Simulation summary

Task: estimate the transition-state theory on HSE06-D3(BJ)//r2SCAN+rVV10 result for the reaction Si-H* + Hf(MeCp)2Me(OMe) → Si-OMe* + HfH(MeCp)2Me (Hf(MeCp)2Me(OMe) = methoxo(methyl)bis(methylcyclopentadienyl)hafnium) on α-cristobalite SiO2(101) surface with 4.9 Si-H groups per nm² (A = 1.63 nm², P = 10 Pa) (remark: not checked against measurements).
Answer: log10 of the desorption rate constant of the gaseous product in s⁻¹ at 250 °C 12.9